DFT results

## polar orthorhombic (Pca21) HfO2 with Gd on 12.5% of the cation sites, Ce on 6.25% of the cation sites and compensating vacancies on 3.12% of the O sites, stress-free, one quasi-random Hf26Gd4Ce2O62 cell
HSE06 on r²SCAN+rVV10 geometries results
remark: not checked against measurements; the polar phase is strongly distorted; 4f levels left out
calculated bandgap (counting any defect levels): 3.52 eV

## organosilica glass (SiCOH) with equimolar CH3 and Si (model composition Si22C22O33H66), reaction Si-CH3 + NH3 → Si-NH2 + CH4 of one molecule with one Si-CH3 bond, attack at the Si of one SiO3C1 unit, 1.84 Å bond taken as typical, leaving C attached to 3 H and 1 Si at 109°, 111° and 113° to this bond
transition-state theory on r²SCAN+rVV10 results
remark: not checked against measurements; the glass is a bond-switching model; other bonds change too; may be several orders of magnitude too high; includes the molecule's move from another atom, where it may react more easily; no tunnelling or back reaction
log₁₀ k (k in s⁻¹, from the reactant complex, 25 °C): -15.4

## Y substituting for Zr in a TiN(001)/monoclinic ZrO2(010)/TiN(001) stack carrying 5.5 extra O atoms per nm², interface 1, 2.9 Å from the electrode's outermost plane, site with 7 O neighbours, 9.2×10¹³ per cm²
LAK results
remark: one site in one model; not checked against measurements
formation energy at the electrode's Fermi level (against hcp Y and hcp Zr): -0.08 eV

## amorphous In-Zn oxide (In:Zn = 1:1), O atom (of a hydroxyl; neighbours Zn at 1.96 Å (which has 5 O), Zn at 2.05 Å (4 O), In at 2.25 Å (5 O); H at 0.976 Å; 0.98 Å from the defect) at interstitial H (charge +1; as a hydroxyl; nearest metals Zn at 2.3 Å, Zn at 2.5 Å, In at 2.7 Å, Zn at 2.7 Å and In at 2.9 Å)
DFT-r2SCAN results
remark: such values missed their lab check; a learned potential made the glass; includes a lasting rearrangement of the glass
electric quadrupole coupling constant C_Q of the O-17 nucleus: -5.54 MHz
EFG asymmetry parameter η: 0.47

## H loss from Si2H3⁺ to give SiHSiH⁺ in the gas phase, parent molecule: disilenyl radical
ωB97M-V//ωB97X-D3(BJ) results
remark: not checked against measurements
D(0 K): 2.73 eV

## (0001) face of beta-Si3N4 bearing 6.0 fluorine atoms and 6.0 NH groups per square nanometer, etch step (*N)2(*NH)SiF + HF(g) + HF(g) → (*N)2SiF2···*NH2 + HF(g) (HF adding across the Si-N back bond (to *NH), with a second HF as the proton's relay), cell area 1.50 nm²
HSE06-D3(BJ)//r²SCAN+rVV10 with a ωB97M-V cluster correction results
remark: not checked against measurements
combined adsorption energy E_ads of both molecules in the pre-reaction complex (negative if favourable): -0.65 eV
reaction energy from separated reactants to separated products: 0.28 eV
reaction energy ΔEr (free reactants to adsorbed products, desorption excluded): -0.05 eV
desorption energy of the gas-phase product: 0.34 eV

## Cl2 on Mo(110) precovered with 0.5 ML O in threefold hollow sites, (2×1) cell, coverage 0.89 per nm², reacted: split into 2 × Cl (on Mo), 1 Cl-Cl bond opened
r²SCAN+rVV10 results
d_min(Cl_ads-Mo_surf): 2.48 Å

## HF-facilitated splitting of the Si–N linkage of Si(NHSiH3)2F-NHSiH3 (a molecular model of silicon nitride) by water in aqueous media, 3 extra explicit H2O, [etchant] = 1 M, associative pathway
ωB97M-V/SMD//B3LYP-D4 results
remark: this method missed its lab check
Gibbs free energy of TS3 (Si-N bond cleavage) relative to the separated reactants at 25 °C: 29.6 kJ/mol
Gibbs energy ΔG of the post-reactive complex relative to the reactants at infinite separation (25 °C): -10.5 kJ/mol

## amorphous Al2O3 with 7.2 OH/nm², bis(tert-butylimido)bis(dimethylamido)molybdenum adsorbed on a full inhibitor layer of acetylacetone (enol) (bound by Hacac + OH* → C5H7O2* + H2O; 3.6 per nm²), surface cell area 1.11 nm²
transition-state theory on HSE06-D3(BJ)//r²SCAN+rVV10 results
remark: not checked against measurements; crowded by its periodic images; one patch of a glass that a learned potential made; the slab has a lower form; with estimated vibrations
common logarithm of k_des in s⁻¹ for the molecularly adsorbed species leaving intact at 150 °C: 11.0
common logarithm of k_des in s⁻¹ for the molecularly adsorbed species leaving intact at 250 °C: 12.7

## 2H-Se2W in #194, Ni on the W site
r²SCAN+rVV10 with HSE06 band edges results
remark: this method missed its lab check on levels
E_ZPL (electron capture, initial charge 0): 0.80 eV
relaxation energy for electron capture in charge state 0: 0.05 eV
emission FWHM at room temperature for electron capture in charge state 0: 0.12 eV

## pristine Cu(100), ordered monolayer of the carboxylic acid C7H6O2 (R-COOH → RCOO* + ½ H2, R = phenyl), surface density 5.26 molecules per nm², 2 in each cell
optB88-vdW on rev-vdW-DF2 geometries results
remark: not checked against measurements
grafting energy per molecule from the vapour onto the ungrafted surface (favourable when negative): -1.49 eV

## COS adsorbed on the clean Rh(111) surface, adsorbed without dissociation, 1.01/nm²
r²SCAN+rVV10 results
remark: at best metastable, as a reacted form is lower in r2SCAN+rVV10
distortion energy of the surface on adsorption: 0.07 eV
adsorbate contribution to the deformation energy: 0.04 eV
interaction energy of adsorbate and substrate frozen in their adsorbed geometries: -0.94 eV
Ec^nl contribution to E_ads: -0.29 eV
ZPE change on adsorption: 0.00 eV
highest-frequency harmonic mode of the adsorbate: 2054 cm-1

## a-InGaZnO (In:Ga:Zn = 4:1:1), O atom (neighbours Ga at 1.87 Å (which has 5 O), In at 2.10 Å (6 O), In at 2.10 Å (5 O); 2.39 Å from the defect) at an O vacancy (charge +2; the missing O was bonded to 3 In and 1 Zn; nearest metals In at 2.4 Å, In at 2.4 Å, In at 2.5 Å, Zn at 2.5 Å and Zn at 3.2 Å)
HSE06 on r²SCAN geometries results
remark: such values missed their lab check; a learned potential made the glass; the sign means little, as η is near 1
electric quadrupole coupling constant C_Q of the O-17 nucleus: 4.73 MHz
EFG asymmetry parameter η: 0.84

## baddeleyite (O2Zr), Cu on the Zr site, charge -3, atom: O with 3 Zr at 2.05 to 2.17 Å, 3.1 Å from the defect
r²SCAN ΔSCF results
remark: such values missed their lab check
O 1s core-level shift relative to the same site in the perfect crystal: -1.21 eV
O 1s core-level binding energy shift relative to the average over O sites in the perfect crystal: -0.98 eV
O 1s initial-state CLS vs. the equivalent site in defect-free bulk: -1.14 eV
screening contribution to the O 1s binding-energy shift with respect to the corresponding site in the pristine crystal: -0.07 eV

## TS1 (TiF3-OTi(OH)3 + HCl, Ti–O cleavage, TiO2 cluster model, aq.), 3 further explicit waters, etchant at 1 mol/L, its parts already together, a path on which the metal first binds the new group; at this point: Ti-Cl forms
ωB97M-V/SMD//B3LYP-D4 results
Wiberg index of the scissile Ti–O bond to the leaving group: 1.18
IAO partial charge of the central Ti: 1.65 e
IAO partial charge of the leaving oxygen atom: -0.71 e
Ti-Cl Wiberg bond order (forming bond): 0.08

## dissociation of POBr2 into PBr2 and O in the gas phase
CCSD(T)//ωB97X-D3(BJ) results
remark: not checked against measurements
bond dissociation energy at 0 K: 4.80 eV

## an extra Ru atom in hydrogenated amorphous silicon carbonitride (SiCN:H) with 21% H, charge +4, Fermi level at mid-gap, mean over cells' lowest sites
DD-PBE0 on r²SCAN geometries results
remark: not checked against measurements; the glass is a bond-switching model; an electronic state is unsure; the guest binds to a flaw of the glass in some cells; the glass settled further in some cells; charge or spin leaves the guest in some cells
formation energy with μ_Ru set to the energy of an isolated Ru atom: 2.27 eV

## a-InGaZnO (In:Ga:Zn = 3:1:2), O atom (bonded to 2 In and 1 Ga; 3.16 Å from the defect) at an O vacancy (charge 0; the missing O was bonded to 3 In and 1 Zn; nearest metals Zn at 1.6 Å, In at 1.9 Å, In at 2.5 Å, In at 2.9 Å and In at 3.1 Å)
HSE06 on r²SCAN geometries results
remark: such values missed their lab check; a learned potential made the glass; it may ionize in a larger cell
electric quadrupole coupling constant C_Q of the O-17 nucleus: 4.46 MHz

## antipolar Pbca-HfO2 with 9.38% of the host cations replaced by magnesium and 4.69% of the oxygen sites left vacant to compensate, stress-free, Hf29Mg3O61 SQS supercell, one configuration
DFT-r2SCAN results
remark: not checked against measurements
relative energy with respect to the ferroelectric Pca2_1 phase: -12.4 meV per formula unit

## single Cl2 molecule on freestanding ML h-BN with one O-substituted nanopore (central N + 3 nearest neighbors removed, 6 edge atoms replaced)
transition-state theory on RPBE-D3(0) on r²SCAN+rVV10 geometries results
remark: not checked against measurements; rough, by a factor of ten or more; no tunnelling
log10(rate/s⁻¹) for single-pore barrier crossing from the gas (p = 1 bar, T = 25 °C): -28.5
log10(rate/s⁻¹) for single-pore barrier crossing from the gas (p = 1 bar, T = 400 °C): -10.0

## amorphous InGaO_x (In/Ga = 1/1), Ga atom (bonded to 4 O; 3.07 Å from the defect) at interstitial H (charge +1; as a hydroxyl; nearest metals Ga at 2.4 Å, Ga at 2.5 Å, In at 2.5 Å, In at 2.6 Å and Ga at 3.1 Å)
DFT-r2SCAN results
remark: such values missed their lab check; a learned potential made the glass
nuclear quadrupole coupling constant C_Q of ⁷¹Ga: 24.7 MHz
EFG asymmetry parameter η: 0.56

## BSc3Tl in #221, relaxed using the r2SCAN functional
r²SCAN + Boltzmann transport with a constant relaxation time results
remark: this method missed its lab check on Hall coefficients for a constant mean free path
initial slope dρ_H/dB of the ordinary Hall resistivity at 295 K (negative if electron-like): 9.03 ×10⁻¹⁰ m³/C

## amorphous In-Ga-Zn oxide (In:Ga:Zn = 2:1:1), In atom (with a share of the trapped electrons; neighbours O at 2.14, 2.19, 2.22, 2.29 and 2.53 Å; nearest metal Zn at 2.85 Å; 1.84 Å from the defect) at an O vacancy (charge 0; the missing O was bonded to 3 In and 1 Zn; nearest metals In at 1.8 Å, In at 2.0 Å, Zn at 2.1 Å, In at 2.6 Å and Ga at 3.3 Å)
LAK ΔSCF on r²SCAN geometries results
remark: not checked against measurements; a learned potential made the glass
In 3d chemical shift in binding energy, referenced to the average of all In sites in the defect-free film: -0.57 eV

## Mo(CO)5 on the Si-terminated (110) surface of Mo3Si
optB88-vdW//rev-vdW-DF2 results
remark: the same calculation in rev-vdW-DF2 missed its lab check; a bond is so stretched that an adsorbate may be little more than its pieces
formation energy relative to Mo(s), CH4(g), H2O(g) and H2(g): 7.29 eV